Simulation summary

KLiMn2O4 in Pmn2_1; r2SCAN+U+rVV10; density: 4.10 g/cm³